Calculated properties

| Crystal | Case | Method | Remark | Isotropic part of the C-13 hyperfine tensor on the atom with the most spin, charge state -3 [MHz] |
|---|---|---|---|---|
| Si vacancy near the SiO2/4H-SiC interface, with SiO2 on both polar faces | SiO2/4H-SiC(0001) (Si face) interface 1, site in the 4H-SiC 5.8 Å from the interface, 4 C neighbours | HSE | one site in one model; this method missed its lab check | 150.6 |